{"compound": "FeRhCo2", "space_group": "I-4m2", "method": "HSE06", "N(E) within ~0.2 eV of EF [states/eV per atom]": 0.348, "electron spin polarization in an energy window around EF [%]": -41.09, "largest local magnetic moment (spin contribution) [Bohr magnetons]": 3.406}
{"compound": "Nb2Cu", "system": "(001)-oriented film, thickness ≈ 9 Å", "method": "PBEsol+SOC", "N(E) within ~0.2 eV of EF [states/eV per atom]": 1.082}
{"compound": "YSc2Ir3", "space_group": "P4/mmm, No. 123", "system": "(110) face, 4.6 Å thick film", "method": "HSE06", "remark": "doubtful", "N(E) within ~0.2 eV of EF [states/eV per atom]": 0.232}
{"compound": "TiIn", "space_group": "Pmma, No. 51", "system": "(110) face, 10.2 Å thick film", "method": "LDA", "N(E) within ~0.2 eV of EF [states/eV per atom]": 1.149}
{"compound": "Y3NiGa3Sn2", "space_group": "P-62m, No. 189", "system": "(10-10) face, 18.7 Å thick film", "method": "HSE06", "N(E) within ~0.2 eV of EF [states/eV per atom]": 0.381}
{"compound": "Sc6Te3SeS2", "space_group": "C2/m", "system": "(010) surface, 5.8 Å film", "method": "r2SCAN+SOC", "N(E) within ~0.2 eV of EF [states/eV per atom]": 0.664}
{"compound": "SrPtAl2", "space_group": "R-3m", "system": "(10-10) surface, 9.9 Å film", "method": "r2SCAN", "N(E) within ~0.2 eV of EF [states/eV per atom]": 0.516}
{"compound": "Rh2InP", "space_group": "Pmmn, No. 59", "system": "(100) face, 3.5 Å thick film", "method": "r2SCAN", "remark": "doubtful", "N(E) within ~0.2 eV of EF [states/eV per atom]": 0.363}
{"compound": "HfCrSi", "space_group": "Pnma, No. 62", "system": "(010) face, 3.4 Å thick film", "method": "PBEsol", "N(E) within ~0.2 eV of EF [states/eV per atom]": 0.683}
{"compound": "Sc2AsTe", "space_group": "R-3m, No. 166", "system": "(11-20) face, 13.8 Å thick film", "method": "r2SCAN", "N(E) within ~0.2 eV of EF [states/eV per atom]": 0.517}
{"compound": "W6Ag", "space_group": "R-3, No. 148", "method": "PBEsol", "N(E) within ~0.2 eV of EF [states/eV per atom]": 0.582}
{"compound": "Ta2InSe2S2", "space_group": "Imm2, No. 44", "system": "(100) face, 8.5 Å thick film", "method": "LDA", "N(E) within ~0.2 eV of EF [states/eV per atom]": 0.363}